First-principles data

gaseous Mo(OC6H5)(N(CH3)2)3 by ωB97M-V//ωB97X-D3(BJ) -> ΔE_ST (triplet minus singlet) 25.0 kJ mol⁻¹
gaseous Co(SiCl3)(CO)3 by PBE0-D3(BJ)//ωB97X-D3(BJ) -> ΔE_ST (triplet minus singlet) 21.2 kJ mol⁻¹
gaseous Ir(C2H5)Cl3I by PW6B95-D3(BJ)//ωB97X-D3(BJ) (remark: strong spin-orbit coupling is left out) -> ΔE_ST (triplet minus singlet) 12.0 kJ mol⁻¹
gaseous RhBrCl2 by ωB97M-V//ωB97X-D3(BJ) (remark: a ground state's spin is unsure) -> ΔE_ST (triplet minus singlet) 5.2 kJ mol⁻¹, energy of the quintet relative to the singlet 30.9 kJ/mol
gaseous Rh(SiHCl2)Cl2 by PW6B95-D3(BJ)//ωB97X-D3(BJ) (remark: a ground state's spin is unsure) -> ΔE_ST (triplet minus singlet) -2.2 kJ mol⁻¹
gaseous NbH(CO)4 by ωB97M-V//ωB97X-D3(BJ) -> ΔE_ST (triplet minus singlet) 25.7 kJ mol⁻¹
gaseous MoOCp(CO)(NO) by r²SCAN-D4//ωB97X-D3(BJ) -> ΔE_ST (triplet minus singlet) 27.6 kJ mol⁻¹